Calculated properties

LaNi4Cu (space group P6/mmm)
functional: r2SCAN
remark: the magnetic order is undecided
largest atomic moment: 0.39 μB
magnetisation: 0.14 T
size of the spin polarisation at Fermi level: 43 %
lead of parallel spins over the best other order: 2 meV per magnetic atom

Mn3CrO8 (space group P1)
functional: r²SCAN+U
largest atomic moment: 2.68 μB
magnetisation: 0.00 T
lead of parallel spins over the best other order: -13.5 meV per magnetic atom

tetragonal Ni₂OsIr₃ (space group P4/mmm)
functional: r2SCAN
largest atomic moment: 0.33 μB
magnetisation: 0.00 T
size of the spin polarisation at Fermi level: 0.0 %
lead of parallel spins over the best other order: -1 meV per magnetic atom

tetragonal TiMnSb₄ (space group I422)
functional: r2SCAN
largest atomic moment: 3.77 μB
magnetisation: 0.28 T
size of the spin polarisation at Fermi level: 50 %
lead of parallel spins over the best other order: 94 meV per magnetic atom

orthorhombic RbCoO₂ (space group Pca2₁)
functional: PBE+U
largest atomic moment: 2.56 μB
magnetisation: 0.00 T
lead of parallel spins over the best other order: -161 meV per magnetic atom

SrMnBiF (space group P4/nmm)
functional: r2SCAN
largest atomic moment: 4.22 μB
magnetisation: 0.00 T
lead of parallel spins over the best other order: -309 meV per magnetic atom

orthorhombic LaAg (space group Cmcm)
functional: r2SCAN
largest atomic moment: 0.06 μB
magnetisation: 0.03 T
size of the spin polarisation at Fermi level: 13 %
lead of parallel spins over the best other order: 5 meV per magnetic atom

SrMnAsH (space group P4/nmm)
functional: r2SCAN
largest atomic moment: 3.92 μB
magnetisation: 0.00 T
lead of parallel spins over the best other order: -474 meV per magnetic atom

Ba2NiWO6 (space group Fm-3m)
functional: r²SCAN+U
largest atomic moment: 1.73 μB
magnetisation: 0.00 T
lead of parallel spins over the best other order: -12 meV per magnetic atom
lab value: ordered moment = 2.3 μB (perovskite, for Ni, neutron diffraction)

Mn3PtB2 (space group Amm2)
functional: r2SCAN
largest atomic moment: 2.81 μB
magnetisation: 0.00 T
size of the spin polarisation at Fermi level: 0.0 %
lead of parallel spins over the best other order: -6 meV per magnetic atom

tetragonal Fe₃Rh₄Sb (space group P4/mmm)
functional: r2SCAN
largest atomic moment: 3.46 μB
magnetisation: 0.00 T
size of the spin polarisation at Fermi level: 0.0 %
lead of parallel spins over the best other order: -5 meV per magnetic atom

rhombohedral MnF₃ (space group R-3)
functional: r²SCAN+U
largest atomic moment: 3.94 μB
magnetisation: 0.87 T
lead of parallel spins over the best other order: 66 meV per magnetic atom
lab value: MnF3 (monoclinic, C2/c): ordered moment = 4 μB (for Mn, 4.2 K)

tetragonal MgMnSe₂ (space group P-4m2)
functional: r2SCAN
largest atomic moment: 4.28 μB
magnetisation: 0.00 T
lead of parallel spins over the best other order: -75 meV per magnetic atom

triclinic SrMn₄O₅ (space group P-1)
functional: r²SCAN+U
largest atomic moment: 4.19 μB
magnetisation: 0.00 T
lead of parallel spins over the best other order: -41 meV per magnetic atom

trigonal MnCl (space group P-3m1)
functional: r²SCAN+rVV10
largest atomic moment: 4.20 μB
magnetisation: 0.00 T
lead of parallel spins over the best other order: -206.6 meV per magnetic atom

monoclinic LiNiO₂ (space group C2)
functional: r2SCAN
remark: the magnetic order is undecided
largest atomic moment: 1.43 μB
magnetisation: 0.00 T
lead of parallel spins over the best other order: -74 meV per magnetic atom